A nitrogen substitutional on oxygen in Ag2NiO2 in R-3m (12.5% N) was studied in DFT-HSE06, where its max. atomic spin moment ms equals 1.586 μ_B.
Within CAM-B3LYP, a gallium substitutional on cadmium (next to 1 Se and 3 Te) in Cd3ZnSeTe3 in Pmm2 (1 in 12) is found to have a max. atomic spin moment ms of 0.141 μ_B.
A nitrogen substitutional on oxygen (6-fold site) in Ac2O3 in P-3m1 (1 in 27) was studied in DFT-HSE06 (remark: doubtful: two programs disagree under PBEsol), where its max. atomic spin moment ms equals 0.863 μ_B.
Within DFT (LDA), K2IrF6 in P-3m1 is found to have a max. atomic spin moment ms of 0.645 μ_B.
A film, in (111) orientation, of MoO2 (about 8 Å thick, with S for the outermost O) was studied in DFT-HSE06, where its max. atomic spin moment ms equals 1.418 μ_B.
Within DFT-PBEsol, Li2MgCoF6 in R3 is found to have a max. atomic spin moment ms of 2.617 μ_B.
A ruthenium substitutional on tellurium in paratellurite (TeO2) (1 in 8) was studied in DFT-PBEsol (remark: doubtful: differences from other cells or methods may come from unequal k-meshes, smearings or other settings), where its max. atomic spin moment ms equals 1.147 μ_B.
Within RS-DDH, Cs2MgMnF6 in P4/mmm is found to have a max. atomic spin moment ms of 4.671 μ_B.
NiGaAlO4 in Imma was studied in r2SCAN+rVV10 (remark: not the ground state), where its max. atomic spin moment ms equals 1.658 μ_B.
Within vdW-DF-C09, the (101) K2MnCl4Br2 surface in I4/mmm (5.7 Å film) is found to have a max. atomic spin moment ms of 2.954 μ_B.
the (101) tetragonal GdNbO4 surface (9.4 Å film) was studied in DFT-r2SCAN, where its max. atomic spin moment ms equals 6.933 μ_B.
Within DFT-r2SCAN, a neutral phosphorus vacancy (site 6 of 8) in In2Ga5AlP8 in P3m1 (48-atom cell) is found to have a max. atomic spin moment ms of 0.098 μ_B.